Calculated properties

HSE06 hybrid DFT gives interstitial oxygen (O_i) in bixbyite indium oxide (charge +1, spin 1/2, about C1 symmetry, nucleus: In with 6 O at 2.12 to 2.24 Å, 4.62 Å from the atom with the most spin) (remark: the isotropic part lacks core polarization) a smallest-magnitude principal value of the ¹¹⁵In hyperfine tensor of -6.04 MHz, an A(¹¹⁵In) principal value (second largest in magnitude) of -6.54 MHz and an A(¹¹⁵In) principal value (largest in magnitude) of -6.57 MHz.

HSE06 hybrid DFT gives the tungsten-vacancy pair (WIn–VIn) in IGZO (InGaZnO4) in P2/m, #10 (Ga and Zn ordered in rows, charge +1, spin 1/2, on the In site with 6 O at a mean 2.19 Å and the In site with 6 O at a mean 2.19 Å, about C1 symmetry, nucleus: In with 6 O at 2.13 to 2.24 Å, 5.06 Å from the atom with the most spin) (remark: the isotropic part lacks core polarization) a smallest-magnitude principal value of the ¹¹⁵In hyperfine tensor of -4.39 MHz, an A(¹¹⁵In) principal value (second largest in magnitude) of -5.04 MHz and an A(¹¹⁵In) principal value (largest in magnitude) of -5.24 MHz.